Computed values

Compound & Space group & System & Method & Result \\
\hline
ordered Sn$_{0.9}$Si$_{0.1}$ & Cm & neutral Sn vacancy (V$_{Sn}$) (site 7 of 9), 30-atom supercell & r²SCAN & density of electronic states g(E) within roughly 0.4 eV on either side of the Fermi level 0.279 states/eV per atom \\
Na4Ag4SeSTe2 & I4mm & - & PBEsol+D3 & max. Γ phonon freq. (computed cell) 211.3 cm^-1 \\
PtCu$_2$ & P2$_1$/m & (0 1 0) face, 6.7 Å thick film & r²SCAN & average nearest-neighbor distance 2.513 angstrom; slab thickness d between the centres of the outermost atoms 5.229 angstrom; smallest interatomic separation 2.478 angstrom \\
HfTa$_2$C$_3$ & P$\bar{3}$m1 & Mn incorporated on the Ta sublattice (Mn$_{Ta}$), 1 in every 8 substituted & GGA-PBE & lattice parameter a 3.193 angstrom; c 7.776 angstrom; average distance from the impurity site to the 6 nearest atoms 2.229 angstrom; ΔV/V (per-atom volumes) -1.509 % \\